First-principles data

ScYAl₂O₆ (P3̄m1) / SevenNet-0 (machine-learned potential) / formation energy -3.27 eV per atom
Na₂NbPO₆ (R32) / MACE-MPA-0+D3(BJ) (machine-learned potential) / formation energy -2.08 eV per atom
WAl2B2 (Imm2) / PBE (remark: doubtful: it includes the strain energy of another functional's geometry) / formation energy 0.12 eV per atom
InAgO (P-42m) / LDA (remark: doubtful: it includes the strain energy of another functional's geometry) / formation energy -0.30 eV per atom
TiMoN₂ (P6̄) / r2SCAN / formation energy -1.11 eV per atom
K₂Hg₃Si₂S₈ (C2) / PET-OMat-S (machine-learned potential) / formation energy -0.68 eV per atom
Pb₂HfRuO₆ (C2/m) / vdW-DF2 / formation energy -2.06 eV per atom
ZrSnS₄ (P2/m) / PBE+D3(BJ) / formation energy -1.03 eV per atom
CaZn3O4 (I-42m) / MACE-MPA-0 (machine-learned potential) / formation energy -1.90 eV per atom
Na₂LiOs₂O₆ (R3̄) / r2SCAN (remark: doubtful: it includes the strain energy of another functional's geometry) / formation energy -1.41 eV per atom
CrNi₂B₃ (Amm2) / PBEsol / formation energy -0.35 eV per atom
B27-titanium monoboride / r2SCAN / formation energy -0.89 eV per atom; vs measured: formation enthalpy -160.2 kJ/mol (orthorhombic, 298 K)
GdLaO₃ (P3m1) / MACE-MPA-0 (machine-learned potential) / formation energy -3.58 eV per atom
BaMgPCl (P4/nmm) / MACE-MPA-0 (machine-learned potential) / formation energy -1.33 eV per atom
NbPtS2Se2 (P2/m) / PET-MAD-S 1.6 (machine-learned potential) (remark: doubtful: it includes the strain energy of another functional's geometry) / formation energy -0.66 eV per atom
barium aluminum tantalate (Ba₂AlTaO₆) (P4/mmm) / r2SCAN (remark: doubtful: it includes the strain energy of another functional's geometry) / formation energy -3.25 eV per atom
CeLaFe₂Si₂ (P4mm) / PBEsol / formation energy -0.64 eV per atom
NbVGa6 (C2/m) / MACE-MPA-0 (machine-learned potential) / formation energy -0.22 eV per atom
HfZrTi₂O₈ (P2) / r2SCAN (remark: doubtful: it includes the strain energy of another functional's geometry) / formation energy -3.56 eV per atom
PtNi3Al4 (Pm) / r2SCAN+rVV10 / formation energy -0.68 eV per atom
HgBa2Ca2Pd3O8 (P4/mmm) / PBE (remark: doubtful: it includes the strain energy of another functional's geometry) / formation energy -1.55 eV per atom
SrAl2HfO6 (R32) / PBE / formation energy -2.93 eV per atom
NiAuCo₂In₂ (P3m1) / BLYP / formation energy 0.16 eV per atom
lithium chloride (LiCl) (Pm3̄m) / PET-OMAD-S+D3(BJ) (machine-learned potential) / formation energy -1.70 eV per atom; vs measured: LiCl (cubic, Fm-3m): formation enthalpy -408.4 kJ/mol (298 K)
InScZnO₄ (R3m) / PBEsol / formation energy -2.25 eV per atom
Ca₂CdSnF₈ (P4mm) / PBE+D3(BJ) / formation energy -2.91 eV per atom
NbMoS₂Se₂ (P3m1) / r2SCAN+rVV10 (remark: doubtful: it includes the strain energy of another functional's geometry) / formation energy -0.97 eV per atom
MgPb₄Se₂Te₃ (I4̄m2) / PBEsol / formation energy -0.34 eV per atom
Gd2ScNbO7 (Imma) / PBE+U / formation energy -3.67 eV per atom
SrPt₃O₆ (Cmmm) / LAK (remark: doubtful: it includes the strain energy of another functional's geometry) / formation energy -1.30 eV per atom
Bi3SbTe6 (R3m) / LDA / formation energy -0.20 eV per atom
La2ScTaO7 (Cmmm) / PBEsol / formation energy -3.25 eV per atom